Simulation summary

| compound | system | functional | remark | result |
|---|---|---|---|---|
| a-Si3N4 surface bearing 4.3 NH2 groups and 4.3 NH groups per nm² | dimethylbis(methylcyclopentadienyl)hafnium adsorbed, 2.33 nm² of surface per supercell | r2SCAN+rVV10 | one patch of a glass that a learned potential made; the slab has a lower form | difference in cell dipole moment, after minus before adsorption (positive if its positive end points outward) -0.26 e Å; ZPE correction to the adsorption energy 0.02 eV; harmonic adsorption entropy at 250 °C and 1 bar -191 J/(mol K) |
| dried amorphous SiO2, with strained, exposed Si and 1.4 free OH per nm² | MoOCl4 adsorbed, 1.45 nm² cell | r2SCAN+rVV10 | one patch of a glass that a learned potential made; the slab has a lower form | difference in cell dipole moment, after minus before adsorption (positive if its positive end points outward) 0.26 e Å; ZPE correction to the adsorption energy 0.01 eV; harmonic adsorption entropy at 250 °C and 1 bar -183 J/(mol K) |
| clean tungsten (110) surface | acetic acid adsorbed, 1.13 nm² of surface per supercell | r2SCAN+rVV10 | the adsorbed molecule has a nearly broken bond | difference in cell dipole moment, after minus before adsorption (positive if its positive end points outward) 0.40 e Å; Δφ on adsorption -0.66 eV; ZPE correction to the adsorption energy -0.01 eV; harmonic adsorption entropy at 250 °C and 1 bar -204 J/(mol K) |
| clean ruthenium (0001) surface | TiBr4 adsorbed, 1.01 nm² of surface per supercell | r2SCAN+rVV10 | the adsorbed molecule has a nearly broken bond | difference in cell dipole moment, after minus before adsorption (positive if its positive end points outward) 0.32 e Å; Δφ on adsorption -0.63 eV; ZPE correction to the adsorption energy 0.00 eV; harmonic adsorption entropy at 250 °C and 1 bar -179 J/(mol K) |